First-principles data

Q: What does HSE06 + SOC give for n-type conduction in rhombohedral ordered Mg0.5Zn0.5Te0.5Se0.5 (No. 160)?
A: The thermopower S with 1e+18 carriers/cm³ at 600 K is -354 uV/K, the thermopower S with 1e+19 carriers/cm³ at 600 K is -171 uV/K and the thermopower S with 1e+20 carriers/cm³ at 600 K is -74 uV/K.

Task: estimate the HSE06 + SOC result for p-type carriers in orthorhombic GePtSe (No. 29).
Answer: thermopower S with 1e+18 carriers/cm³ at 600 K 629 uV/K, thermopower S with 1e+19 carriers/cm³ at 600 K 433 uV/K, thermopower S with 1e+20 carriers/cm³ at 600 K 251 uV/K and thermopower S with 1e+21 carriers/cm³ at 600 K 101 uV/K

Task: estimate the r2SCAN + SOC result for n-type conduction in tetragonal BCa2N3Sr (No. 123) (remark: The undoped crystal's own electrons and holes change the coefficient by 10 μV/K or more up to 10¹⁸ per cm³ at 600 K and up to 10¹⁹ at 900 K, and the second set's often at heavier doping and lower temperature too. Those values hang on the gap, and on giving electrons and holes the same relaxation time. r2SCAN usually makes a gap too narrow. HSE06 gives these bands a gap of 0.87 eV).
Answer: thermopower S with 1e+18 carriers/cm³ at 600 K -319 uV/K, thermopower S with 1e+19 carriers/cm³ at 600 K -270 uV/K and thermopower S with 1e+20 carriers/cm³ at 600 K -107 uV/K

Task: estimate the r2SCAN + SOC result for n-type conduction in triclinic Al2Ca4MgO14Si3 (No. 1).
Answer: thermopower S with 1e+18 carriers/cm³ at 600 K -490 uV/K, thermopower S with 1e+19 carriers/cm³ at 600 K -295 uV/K and thermopower S with 1e+20 carriers/cm³ at 600 K -122 uV/K

Task: estimate the HSE06 + SOC result for n-type conduction in zircon-type scandium(III) phosphate.
Answer: thermopower S with 1e+18 carriers/cm³ at 600 K -851 uV/K, thermopower S with 1e+19 carriers/cm³ at 600 K -653 uV/K, thermopower S with 1e+20 carriers/cm³ at 600 K -454 uV/K and thermopower S with 1e+21 carriers/cm³ at 600 K -255 uV/K

Q: What does HSE06 + SOC give for p-type carriers in monoclinic Au2HfTe3 (No. 12)?
A: The thermopower S with 1e+18 carriers/cm³ at 600 K is 585 uV/K, the thermopower S with 1e+19 carriers/cm³ at 600 K is 411 uV/K, the thermopower S with 1e+20 carriers/cm³ at 600 K is 224 uV/K and the thermopower S with 1e+21 carriers/cm³ at 600 K is 77 uV/K.

Q: What does r2SCAN + SOC give for n-type conduction in tetragonal ordered AgIn0.5Ga0.5Te2 (No. 121) (remark: The undoped crystal's own electrons and holes change the coefficient by 10 μV/K or more up to 10¹⁹ per cm³ at 600 K and up to 10¹⁹ at 900 K, and the second set's often at heavier doping and lower temperature too. Those values hang on the gap, and on giving electrons and holes the same relaxation time. r2SCAN usually makes a gap too narrow. HSE06 gives these bands a gap of 0.43 eV)?
A: The thermopower S with 1e+18 carriers/cm³ at 600 K is -136 uV/K, the thermopower S with 1e+19 carriers/cm³ at 600 K is -175 uV/K and the thermopower S with 1e+20 carriers/cm³ at 600 K is -101 uV/K.

Q: What does HSE06 + SOC give for n-type conduction in monoclinic lithium tetrabromogallate (No. 14)?
A: The thermopower S with 1e+18 carriers/cm³ at 600 K is -506 uV/K, the thermopower S with 1e+19 carriers/cm³ at 600 K is -310 uV/K, the thermopower S with 1e+20 carriers/cm³ at 600 K is -136 uV/K and the thermopower S with 1e+21 carriers/cm³ at 600 K is -59 uV/K.

Task: estimate the r2SCAN + SOC result for electrons in SrWN3 (P1) (remark: The undoped crystal's own electrons and holes change the coefficient by 10 μV/K or more up to 10¹⁸ per cm³ at 900 K, and the second set's often at heavier doping and lower temperature too. Those values hang on the gap, and on giving electrons and holes the same relaxation time. r2SCAN usually makes a gap too narrow. HSE06 gives these bands a gap of 1.92 eV).
Answer: thermopower S with 1e+18 carriers/cm³ at 600 K -678 uV/K, thermopower S with 1e+19 carriers/cm³ at 600 K -479 uV/K, thermopower S with 1e+20 carriers/cm³ at 600 K -283 uV/K and thermopower S with 1e+21 carriers/cm³ at 600 K -100 uV/K

Task: estimate the HSE06 + SOC result for n-type conduction in double perovskite strontium magnesium molybdenum oxide (No. 87).
Answer: thermopower S with 1e+18 carriers/cm³ at 600 K -735 uV/K, thermopower S with 1e+19 carriers/cm³ at 600 K -537 uV/K, thermopower S with 1e+20 carriers/cm³ at 600 K -341 uV/K and thermopower S with 1e+21 carriers/cm³ at 600 K -162 uV/K

Task: estimate the r2SCAN + SOC result for n-type conduction in orthorhombic BaCuS3Y (No. 63).
Answer: thermopower S with 1e+18 carriers/cm³ at 600 K -531 uV/K, thermopower S with 1e+19 carriers/cm³ at 600 K -334 uV/K, thermopower S with 1e+20 carriers/cm³ at 600 K -153 uV/K and thermopower S with 1e+21 carriers/cm³ at 600 K -42 uV/K

Q: What does HSE06 + SOC give for electrons in Ca4Al6O12S (I-43m)?
A: The thermopower S with 1e+18 carriers/cm³ at 600 K is -478 uV/K, the thermopower S with 1e+19 carriers/cm³ at 600 K is -283 uV/K and the thermopower S with 1e+20 carriers/cm³ at 600 K is -113 uV/K.

Task: estimate the HSE06 + SOC result for holes in In2F3 (C2/m).
Answer: thermopower S with 1e+18 carriers/cm³ at 600 K 611 uV/K, thermopower S with 1e+19 carriers/cm³ at 600 K 413 uV/K, thermopower S with 1e+20 carriers/cm³ at 600 K 222 uV/K and thermopower S with 1e+21 carriers/cm³ at 600 K 65 uV/K

Q: What does r2SCAN + SOC give for n-type conduction in tetragonal zinc tetraphosphide (No. 92) (remark: The undoped crystal's own electrons and holes change the coefficient by 10 μV/K or more up to 10¹⁸ per cm³ at 900 K, and the second set's often at heavier doping and lower temperature too. Those values hang on the gap, and on giving electrons and holes the same relaxation time. r2SCAN usually makes a gap too narrow. HSE06 gives these bands a gap of 1.55 eV)?
A: The thermopower S with 1e+18 carriers/cm³ at 600 K is -714 uV/K, the thermopower S with 1e+19 carriers/cm³ at 600 K is -516 uV/K, the thermopower S with 1e+20 carriers/cm³ at 600 K is -320 uV/K and the thermopower S with 1e+21 carriers/cm³ at 600 K is -141 uV/K.

Q: What does r2SCAN + SOC give for n-type conduction in tetragonal CuGeHf (No. 139) (remark: The undoped crystal's own electrons and holes change the coefficient by 10 μV/K or more up to 10²¹ per cm³ at 300 K, up to 10²¹ at 600 K and up to 10²¹ at 900 K, and the second set's often at heavier doping and lower temperature too. Those values, of which some even have their sign reversed, hang on the overlap, and on giving electrons and holes the same relaxation time. HSE06 gives these bands no gap)?
A: The thermopower S with 1e+18 carriers/cm³ at 600 K is 0 uV/K, the thermopower S with 1e+19 carriers/cm³ at 600 K is 0 uV/K, the thermopower S with 1e+20 carriers/cm³ at 600 K is 0 uV/K and the thermopower S with 1e+21 carriers/cm³ at 600 K is 0 uV/K.

Q: What does HSE06 + SOC give for p-type carriers in tetragonal thallium monoselenide (No. 140)?
A: The thermopower S with 1e+18 carriers/cm³ at 600 K is 267 uV/K, the thermopower S with 1e+19 carriers/cm³ at 600 K is 278 uV/K and the thermopower S with 1e+20 carriers/cm³ at 600 K is 112 uV/K.